In the lab, Sr3As2 (phase not stated) shows a formation enthalpy of -147.3 kcal/mol (298 K). HSE06 hybrid DFT gives strontium arsenide (Sr3As2) (P-3m1, no. 164) (remark: doubtful: it includes the strain energy of another functional's geometry) a formation energy of -1.23 eV per atom.
DFT (PBEsol) predicts that CoAlSn (I4mm, no. 107) has a volume of 15.3 Å³ per atom.
HSE06 hybrid DFT predicts that Rh5Al3 (Cmmm, no. 65) (under biaxial strain of +2% in the (010) plane) has a calculated band gap of 0.00 eV.
PET-OMat-S (machine-learned potential) gives Co2AgCu2 (I4mm) a shear modulus (Hill average) of 51.34 GPa, a Young's modulus (Hill average) of 136.9 GPa, an elastic constant C11 of 215.8 GPa, an elastic constant C12 of 79.12 GPa, an elastic constant C13 of 120.6 GPa and an elastic constant C33 of 163.7 GPa.
r²SCAN+rVV10 predicts that TiMo2TaSe8 (P-6m2) has a density of states within about 0.4 eV of the Fermi level of 0.303 states/eV per atom.
DFT (PBEsol) gives Nb5WC3N3 (P3m1) a formation energy of -0.77 eV per atom.
DFT (PBEsol) gives MnIr2 (Cmcm, no. 63) (remark: not the ground state; doubtful) a density of states within about 0.2 eV of the Fermi level of 0.961 states/eV per atom.
SevenNet-l3i5+D3(BJ) (machine-learned potential) gives C3H5P3O8 (Cmc2_1, no. 36) a volume of 10.1 Å³ per atom.
M08-HX gives spinel zinc gallate a calculated smallest direct gap of 8.191 eV.
PBE0 predicts that ScAl3B2N6 (P3m1, no. 156) (at 10 gigapascals) has a calculated band gap of 4.07 eV.
r²SCAN+D3(BJ) predicts that C2Cl16Si6 (P-1, no. 2) (at 4.5 gigapascals) has a lattice constant a of 7.996 Å, a lattice constant b of 8.367 Å, a lattice constant c of 8.517 Å, a density of 2.588 g/cm³, a mean distance to the nearest neighbour of 1.968 Å and a shortest distance from Cl to its first shell of neighbours of 2.001 Å.
PET-MAD-S 1.6+D3(BJ) (machine-learned potential) gives potassium hexafluoroantimonate (KSbF6) (Fm-3m, no. 225) (under uniaxial strain of +1% in the [001] direction) a volume of 22.8 Å³ per atom.